With DFT-PBEsol, we obtain for Co5Ni (P-62m) a magnetization M of 1.43 Bohr magnetons per atom.
Calculations on L12 VPd3 (111) (6.6 Å thick film) with r²SCAN+rVV10 yield a magnetization M of 0.49 Bohr magnetons per atom.
With DFT-HSE06, we obtain for Fe5GaAl4 (P4/mmm) (remark: doubtful: the run may have ended in a false, metastable or unconverged electronic or spin state) a magnetization M of 0.75 Bohr magnetons per atom.
With DFT-HSE06, we obtain for a two-dimensional structure of NiV2F12 (P-1) (2-layer) a magnetization M of 0.13 Bohr magnetons per atom.
Calculations on RuCo2Rh6 (Immm) with DFT-PBEsol yield a magnetization M of 0.14 Bohr magnetons per atom.
Calculations on MnGaGe (P4/nmm) with PBEsol+SOC yield a magnetization M of 0.75 Bohr magnetons per atom. As measured, MnGaGe (P4/nmm) has a saturation moment per atom of 0.553 μB (Cu2Sb type).
Calculations on Co3Si (I4/mmm) with DFT-r2SCAN yield a magnetization M of 0.85 Bohr magnetons per atom.
With DFT-PBEsol, we obtain for a thin (100)-oriented layer of PdNi4 (~7 Å thick ({211} of the parent cubic lattice), outermost Ni replaced by Pt) a magnetization M of 0.51 Bohr magnetons per atom.
With DFT-PBEsol, we obtain for Fe2PtNi (10-10) (R-3m) (6.0 Å thick film) a magnetization M of 1.71 Bohr magnetons per atom.
With DFT-r2SCAN, we obtain for Tl4Cr2F2I5Cl (C2/m) a magnetization M of 0.57 Bohr magnetons per atom.
With DFT-HSE06, we obtain for FeIrB (Fdd2) a magnetization M of 1.00 Bohr magnetons per atom.
Calculations on MnCo4Te6 (R-3) with DFT-PBEsol (remark: not the ground state) yield a magnetization M of 0.30 Bohr magnetons per atom.
Calculations on CoPd3 (11-20) (R-3m) (5.4 Å thick film) with GAM yield a magnetization M of 0.76 Bohr magnetons per atom.
Calculations on CoCu (10-11) (R-3m) (4.3 Å thick film) with DFT-r2SCAN yield a magnetization M of 0.94 Bohr magnetons per atom.
Calculations on Ba2PrSbO6 (R-3) with SCAN+rVV10 yield a magnetization M of 0.20 Bohr magnetons per atom.
Calculations on Na2Cu2CrTe4 (C2/m) with r²SCAN+rVV10 yield a magnetization M of 0.30 Bohr magnetons per atom.